Computed values

amorphous ternary oxide containing indium and gallium in a mole ratio of 2 to 1, In atom (with a share of the trapped electrons; neighbours O at 2.09, 2.11 and 2.25 Å; nearest metal In at 2.89 Å; 1.64 Å from the defect) at an O vacancy (charge 0; the missing O was bonded to 3 In; nearest metals In at 1.6 Å, In at 1.9 Å, In at 2.3 Å, In at 3.3 Å and In at 3.5 Å)
functional: r2SCAN
remark: a learned potential made the glass
s-electron gain inside the atomic sphere vs. the same atom with no defect: 0.14

amorphous ternary oxide containing indium and gallium in a mole ratio of 1 to 5, Ga atom (with a share of the trapped electrons; neighbours O at 1.88 and 1.92 Å; H at 1.84 Å; nearest metal In at 2.62 Å; 1.84 Å from the defect) at an O vacancy holding one H (charge -1; as H on metal; the missing O was bonded to 3 Ga; nearest metals Ga at 1.9 Å, Ga at 2.1 Å, Ga at 2.2 Å, Ga at 3.2 Å and Ga at 3.3 Å)
functional: r2SCAN
remark: a learned potential made the glass; metals trap two of the electrons, and in HSE06 such forms are almost never as stable as charge +1
s-electron gain inside the atomic sphere vs. the same atom with no defect: 0.17

amorphous ternary oxide containing gallium and zinc in a mole ratio of 1 to 1, Zn atom (with a share of the trapped electrons; neighbours O at 1.90, 2.03 and 2.11 Å; nearest metal Ga at 2.43 Å; 2.58 Å from the defect) at an O vacancy holding one H (charge -1; as H on metal; the missing O was bonded to 1 Ga and 3 Zn; nearest metals Zn at 1.7 Å, Zn at 1.9 Å, Ga at 2.2 Å, Zn at 2.6 Å and Ga at 3.2 Å)
functional: r2SCAN
remark: a learned potential made the glass; metals trap two of the electrons
s-electron gain inside the atomic sphere vs. the same atom with no defect: 0.08

amorphous Ga-Zn oxide (Ga:Zn = 5:1), Ga atom (with a share of the trapped electrons; neighbours O at 1.92, 1.95, 2.00 and 2.01 Å; nearest metal Ga at 2.53 Å; 1.65 Å from the defect) at an O vacancy (charge 0; the missing O was bonded to 3 Ga; nearest metals Ga at 1.5 Å, Ga at 1.6 Å, Ga at 2.3 Å, Ga at 3.4 Å and Ga at 3.4 Å)
functional: r2SCAN
remark: a learned potential made the glass
s-electron gain inside the atomic sphere vs. the same atom with no defect: 0.06

amorphous Ga2O3, Ga atom (with a share of the trapped electrons; neighbours O at 1.90, 1.90 and 1.91 Å; nearest metal Ga at 2.41 Å; 1.65 Å from the defect) at an O vacancy holding one H (charge -1; as H on metal; the missing O was bonded to 3 Ga; nearest metals Ga at 1.7 Å, Ga at 1.7 Å, Ga at 2.0 Å, Ga at 3.3 Å and Ga at 3.3 Å)
functional: r2SCAN
remark: a learned potential made the glass; metals trap two of the electrons
s-electron gain inside the atomic sphere vs. the same atom with no defect: 0.15

amorphous ternary oxide containing indium and zinc in a mole ratio of 1 to 3, In atom (with a share of the trapped electrons; neighbours O at 2.16, 2.21, 2.25 and 2.45 Å; nearest metal In at 2.89 Å; 2.93 Å from the defect) at interstitial H (charge -1; as a hydroxyl; nearest metals Zn at 2.4 Å, Zn at 2.9 Å, In at 2.9 Å, Zn at 2.9 Å and In at 3.0 Å)
functional: r2SCAN
remark: a learned potential made the glass; it may ionize in a larger cell; metals trap two of the electrons, and in HSE06 such forms are almost never as stable as charge +1; includes a lasting rearrangement of the glass
s-electron gain inside the atomic sphere vs. the same atom with no defect: 0.18

amorphous In-Ga-Zn oxide (In:Ga:Zn = 4:1:1), In atom (with a share of the trapped electrons; neighbours O at 2.19, 2.21, 2.24, 2.30 and 2.42 Å; nearest metal In at 2.86 Å; 2.58 Å from the defect) at an O vacancy holding one H (charge -1; as H on metal; the missing O was bonded to 3 In; nearest metals In at 1.4 Å, In at 2.2 Å, In at 2.6 Å, In at 3.6 Å and Ga at 3.8 Å)
functional: r2SCAN
remark: a learned potential made the glass; metals trap two of the electrons, and in HSE06 such forms are almost never as stable as charge +1; includes a lasting rearrangement of the glass
s-electron gain inside the atomic sphere vs. the same atom with no defect: 0.10

glassy In2O3, In atom (with a share of the trapped electrons; neighbours O at 2.03, 2.18 and 2.26 Å; nearest metal In at 2.77 Å; 2.91 Å from the defect) at interstitial H (charge -1; as a hydroxyl; nearest metals In at 2.7 Å, In at 2.8 Å, In at 2.9 Å, In at 3.2 Å and In at 3.7 Å)
functional: r2SCAN
remark: a learned potential made the glass; metals trap two of the electrons, and in HSE06 such forms are almost never as stable as charge +1
s-electron gain inside the atomic sphere vs. the same atom with no defect: 0.17

amorphous indium gallium zinc oxide with an atomic ratio of In:Ga:Zn = 1:4:1, In atom (with a share of the trapped electrons; neighbours O at 2.20, 2.22, 2.26, 2.30 and 2.43 Å; nearest metal Ga at 2.76 Å; 2.92 Å from the defect) at interstitial H (charge -1; as a hydroxyl; nearest metals Ga at 2.4 Å, Zn at 2.4 Å, Ga at 2.5 Å, Ga at 2.5 Å and In at 2.8 Å)
functional: r2SCAN
remark: a learned potential made the glass; metals trap two of the electrons, and in HSE06 such forms are almost never as stable as charge +1
s-electron gain inside the atomic sphere vs. the same atom with no defect: 0.09

amorphous indium gallium zinc oxide with an atomic ratio of In:Ga:Zn = 5:1:6, In atom (with a share of the trapped electrons; neighbours O at 2.06, 2.13, 2.25 and 2.27 Å; nearest metal Zn at 3.18 Å; 1.96 Å from the defect) at an O vacancy with one H 3.2 Å away (charge -1; as H on metal; the missing O was bonded to 1 In, 1 Ga and 1 Zn; the metals nearest to the vacant site are In at 1.7 Å, In at 2.0 Å, In at 2.3 Å, Zn at 2.3 Å and Zn at 3.7 Å)
functional: r2SCAN
remark: a learned potential made the glass; the structure isn't a minimum in HSE06; metals trap two of the electrons, and in HSE06 such forms are almost never as stable as charge +1
s-electron gain inside the atomic sphere vs. the same atom with no defect: 0.06

amorphous ternary oxide containing indium and zinc in a mole ratio of 1 to 5, In atom (with a share of the trapped electrons; neighbours O at 2.13, 2.14 and 2.15 Å; nearest metal Zn at 2.50 Å; 3.14 Å from the defect) at interstitial H (charge -1; as a hydroxyl; nearest metals Zn at 2.5 Å, Zn at 2.6 Å, Zn at 2.6 Å, Zn at 2.7 Å and In at 2.7 Å)
functional: r2SCAN
remark: a learned potential made the glass; it may ionize in a larger cell; metals trap two of the electrons, and in HSE06 such forms are almost never as stable as charge +1; includes a lasting rearrangement of the glass
s-electron gain inside the atomic sphere vs. the same atom with no defect: 0.21

amorphous In-Ga-Zn oxide (In:Ga:Zn = 1:1:2), In atom (with a share of the trapped electrons; neighbours O at 2.07, 2.20, 2.23, 2.35 and 2.40 Å; nearest metal Zn at 3.02 Å; 1.93 Å from the defect) at an O vacancy (charge 0; the missing O was bonded to 2 In, 1 Ga and 1 Zn; nearest metals Ga at 1.6 Å, In at 1.9 Å, Zn at 2.3 Å, In at 2.7 Å and Ga at 3.0 Å)
functional: r2SCAN
remark: a learned potential made the glass; includes a lasting rearrangement of the glass
s-electron gain inside the atomic sphere vs. the same atom with no defect: 0.05

amorphous indium gallium zinc oxide with an atomic ratio of In:Ga:Zn = 4:2:3, In atom (with a share of the trapped electrons; neighbours O at 2.05, 2.16, 2.20, 2.31 and 2.42 Å; nearest metal Zn at 2.98 Å; 2.14 Å from the defect) at an O vacancy with one H 3.4 Å away (charge -1; as H on metal; the missing O was bonded to 1 In, 1 Ga and 2 Zn; the metals nearest to the vacant site are In at 1.4 Å, In at 2.1 Å, In at 2.1 Å, Zn at 3.0 Å and Ga at 3.4 Å)
functional: r2SCAN
remark: a learned potential made the glass; metals trap two of the electrons, and in HSE06 such forms are almost never as stable as charge +1
s-electron gain inside the atomic sphere vs. the same atom with no defect: 0.06

amorphous indium gallium zinc oxide with an atomic ratio of In:Ga:Zn = 3:1:1, In atom (with a share of the trapped electrons; neighbours O at 2.16, 2.17 and 2.22 Å; nearest metal In at 3.04 Å; 2.89 Å from the defect) at interstitial H (charge -1; as a hydroxyl; nearest metals Ga at 2.4 Å, Zn at 2.5 Å, In at 2.6 Å, In at 2.8 Å and In at 2.9 Å)
functional: r2SCAN
remark: a learned potential made the glass; it may ionize in a larger cell; metals trap two of the electrons, and in HSE06 such forms are almost never as stable as charge +1; includes a lasting rearrangement of the glass
s-electron gain inside the atomic sphere vs. the same atom with no defect: 0.28

amorphous indium gallium zinc oxide with an atomic ratio of In:Ga:Zn = 2:1:2, In atom (with a share of the trapped electrons; neighbours O at 2.22, 2.26, 2.32 and 2.35 Å; nearest metal Zn at 2.97 Å; 1.72 Å from the defect) at an O vacancy (charge 0; the missing O was bonded to 3 In and 1 Zn; nearest metals In at 1.7 Å, Zn at 1.8 Å, In at 2.1 Å, In at 2.6 Å and Zn at 3.5 Å)
functional: r2SCAN
remark: a learned potential made the glass
s-electron gain inside the atomic sphere vs. the same atom with no defect: 0.15

amorphous ternary oxide containing indium and zinc in a mole ratio of 5 to 1, In atom (with a share of the trapped electrons; neighbours O at 2.09, 2.11 and 2.15 Å; nearest metal In at 2.78 Å; 4.36 Å from the defect) at interstitial H (charge -1; as a hydroxyl; nearest metals Zn at 2.2 Å, In at 2.3 Å, In at 2.6 Å, In at 2.8 Å and In at 3.4 Å)
functional: r2SCAN
remark: a learned potential made the glass; it may ionize in a larger cell; metals trap two of the electrons, and in HSE06 such forms are almost never as stable as charge +1
s-electron gain inside the atomic sphere vs. the same atom with no defect: 0.17

amorphous ternary oxide containing gallium and zinc in a mole ratio of 2 to 1, Zn atom (with a share of the trapped electrons; neighbours O at 2.01, 2.10 and 2.11 Å; nearest metal Ga at 2.40 Å; 1.58 Å from the defect) at an O vacancy with one H 2.5 Å away (charge -1; as H on metal; the missing O was bonded to 2 Ga and 2 Zn; the metals nearest to the vacant site are Zn at 1.6 Å, Ga at 2.1 Å, Ga at 2.2 Å, Zn at 2.4 Å and Ga at 3.6 Å)
functional: r2SCAN
remark: a learned potential made the glass; metals trap two of the electrons
s-electron gain inside the atomic sphere vs. the same atom with no defect: 0.14

amorphous ternary oxide containing indium and gallium in a mole ratio of 3 to 1, In atom (with a share of the trapped electrons; neighbours O at 2.18, 2.23, 2.25, 2.26 and 2.34 Å; nearest metal In at 2.78 Å; 1.97 Å from the defect) at an O vacancy with one H 2.3 Å away (charge -1; as H on metal; the missing O was bonded to 3 In; the metals nearest to the vacant site are In at 1.3 Å, In at 2.0 Å, In at 2.5 Å, In at 3.7 Å and In at 3.8 Å)
functional: r2SCAN
remark: a learned potential made the glass; the structure isn't a minimum in HSE06; it may ionize in a larger cell; metals trap two of the electrons, and in HSE06 such forms are almost never as stable as charge +1
s-electron gain inside the atomic sphere vs. the same atom with no defect: 0.10

amorphous InGaZnO4 with a low mass density of 5.24 g cm⁻³, Ga atom (with a share of the trapped electrons; neighbours O at 1.86, 1.88 and 1.89 Å; nearest metal Zn at 2.59 Å; 1.56 Å from the defect) at an O vacancy with one H 2.4 Å away (charge -1; as H on metal; the missing O was bonded to 1 Ga and 2 Zn; the metals nearest to the vacant site are Zn at 1.5 Å, Ga at 1.6 Å, Zn at 1.6 Å, Zn at 3.5 Å and Ga at 3.6 Å)
functional: r2SCAN
remark: a learned potential made the glass; metals trap two of the electrons, and in HSE06 such forms are almost never as stable as charge +1
s-electron gain inside the atomic sphere vs. the same atom with no defect: 0.06

amorphous ternary oxide containing indium and gallium in a mole ratio of 1 to 2, In atom (with a share of the trapped electrons; neighbours O at 2.12, 2.15, 2.22 and 2.25 Å; nearest metal Ga at 2.64 Å; 3.7 Å from the defect) at interstitial H (charge -1; as a hydroxyl; nearest metals Ga at 2.4 Å, Ga at 2.5 Å, Ga at 2.8 Å, In at 2.9 Å and In at 3.2 Å)
functional: r2SCAN
remark: a learned potential made the glass; metals trap two of the electrons, and in HSE06 such forms are almost never as stable as charge +1; includes a lasting rearrangement of the glass
s-electron gain inside the atomic sphere vs. the same atom with no defect: 0.10

amorphous ternary oxide containing gallium and zinc in a mole ratio of 1 to 5, Zn atom (with a share of the trapped electrons; neighbours O at 1.95, 2.10 and 2.12 Å; nearest metal Zn at 2.51 Å; 2.79 Å from the defect) at interstitial H (charge -1; as a hydroxyl; nearest metals Zn at 2.4 Å, Zn at 2.4 Å, Zn at 2.5 Å, Ga at 2.6 Å and Zn at 2.8 Å)
functional: r2SCAN
remark: a learned potential made the glass; metals trap two of the electrons, and in HSE06 such forms are almost never as stable as charge +1
s-electron gain inside the atomic sphere vs. the same atom with no defect: 0.06

amorphous indium gallium zinc oxide with an atomic ratio of In:Ga:Zn = 3:1:2, Zn atom (with a share of the trapped electrons; neighbours O at 1.99, 2.03 and 2.07 Å; nearest metal Ga at 2.49 Å; 1.48 Å from the defect) at an O vacancy with one H 3.6 Å away (charge -1; as H on metal; the missing O was bonded to 3 In and 1 Ga; the metals nearest to the vacant site are Zn at 1.5 Å, Ga at 1.6 Å, In at 2.5 Å, Zn at 2.8 Å and Zn at 3.5 Å)
functional: r2SCAN
remark: a learned potential made the glass; it may ionize in a larger cell; metals trap two of the electrons, and in HSE06 such forms are almost never as stable as charge +1
s-electron gain inside the atomic sphere vs. the same atom with no defect: 0.06